First-principles data

Formula, Symmetry, System, Method, Surface energy [J/m2]
orthorhombic ScSbTe, Pnma, (1 0 2) facet, r2SCAN+rVV10, 0.65
hexagonal Hf2ZnN, P63/mmc, (20-21) facet, r2SCAN, 1.84
monoclinic LaHo3S6, P21/m, (2 0 -1) facet, r2SCAN, 0.70
Ga4SnSb2Te, I-42m, (103) surface, r2SCAN+rVV10, 0.70